DFT results

Q: What does r2SCAN+rVV10 give for an unsupported 5-cation-layer ZrO2 (010) slab cleaved from the antipolar Pbca phase (indexing cell: 10.1 × 5.3 × 5.1 Å, adsorbates: none) (remark: not checked against measurements)?
A: The ⟨M–O⟩ bond length of 2-coordinated surface O atoms is 1.96 Å, the mean Bader charge of 2-coordinate oxygen at the surface is -1.21 e, the ⟨M–O⟩ bond length of 3-coordinated surface O atoms is 2.10 Å, the mean Bader charge of 3-coordinate oxygen at the surface is -1.33 e, the ⟨M–O⟩ bond length of 4-coordinated surface O atoms is 2.27 Å and the mean Bader charge of 4-coordinate oxygen at the surface is -1.38 e.

Q: What does HSE06-D3(BJ)//r2SCAN+rVV10 give for the etch step (*N)2(*NH)HfF + H2O(g) → (*N)2HfF(OH)···*NH2 (H2O adding across the Hf-N back bond (to *NH); Hf in place of the reacting Si atom; the site also has a dative bond to *NH) on β-Si3N4(0001) with NH2 and NH coverages of 6.0 and 6.0 nm⁻² (1.50 nm² slab model) (remark: not checked against measurements)?
A: The E_ads of the reactant (negative if bound) is -0.67 eV and the product energy minus the sum of the isolated reactant energies is -0.94 eV.

Q: What does PBEsol on r2SCAN+rVV10 geometries give for a substrate-free HfO2 film with a thickness of 8 cation layers, cut parallel to the (011) plane of the polar Pca21 crystal (polar axis [001], no adsorbates, faces labeled by the initial (as-cut) polarization direction) (remark: not checked against measurements)?
A: The E(parent bulk) − E(monoclinic P21/c bulk) is 60.0 meV per cation.

Task: estimate the r2SCAN+rVV10 result for P21/c-phase Hf0.5Zr0.5O2 with 6.25% of the cation sites taken by Y and 3.12% of the anion sites taken by F (fully relaxed Hf15Zr15Y2O62F2 supercell, one special quasi-random structure) (remark: not checked against measurements).
Answer: relative energy with respect to the ferroelectric Pca2_1 phase -30.0 meV per formula unit

Task: estimate the r2SCAN+SOC + Boltzmann transport with a constant mean free path result for TiNiSi-type LaPtSn [Pnma] (r2SCAN structure, axes b < a < c) (remark: the same calculation in r2SCAN missed its lab check; the mean Hall coefficient's sign depends on the scattering that is assumed; so anisotropic that a polycrystal's value can lie far from the mean).
Answer: ordinary R_H (B ∥ a, B → 0, 295 K) 5.17 ×10⁻¹⁰ m³/C, ordinary Hall coefficient R_0 at 295 K in a weak field parallel to b (negative for electron-like carriers) -9.33 ×10⁻¹⁰ m³/C, R_H (ordinary, B → 0, B ∥ c, T = 295 K, negative if electron-like) 4.34 ×10⁻¹⁰ m³/C and ordinary R_H at 295 K (low-field limit, directional average, negative if electron-like) 0.061 ×10⁻¹⁰ m³/C

Q: What does r2SCAN+rVV10 on rescaled rev-vdW-DF2 geometries give for Cl in place of one Si atom in the top plane of the Ru/Si-terminated CsCl-type RuSi(110) surface (optimized geometry has Cl off its nominal site) (remark: the same calculation in rev-vdW-DF2 missed its lab check on pure metals)?
A: The substitution energy of Cl for Si (Cl referenced to gas-phase HCl minus ½ H2, Si to solid Si) is 0.62 eV and the ΔE_seg (this site minus the equivalent site at 4.2 Å depth) is -4.73 eV.

Q: What does r2SCAN give for an O atom (bonded to 3 In; 3.19 Å from the defect) at an O vacancy holding two H (charge 0; as two H on metals; the missing O was bonded to 2 In and 2 Zn; nearest metals In at 2.0 Å, Zn at 2.2 Å, In at 2.3 Å, Zn at 2.5 Å and Zn at 3.5 Å) in InGaZnO4 in a low-density amorphous state at 5.53 g/cm³ (remark: such values missed their lab check; a learned potential made the glass)?
A: The ¹⁷O QCC (C_Q) is 3.81 MHz and the asymmetry parameter of the nuclear quadrupole interaction is 0.63.

Task: estimate the HSE06 result for amorphous indium gallium zinc oxide (In:Ga:Zn = 1:2:1 in atomic ratio) with interstitial hydrogen (electron chemical potential at the CBM, ½H2 as the reservoir) (remark: a learned potential made the glass; not checked against measurements).
Answer: standard deviation over samples of the formation energy at the most stable site, charge +1 0.19 eV and SD over samples of E_f at the most stable site (q = -1, hydride only at q = -1) 0.32 eV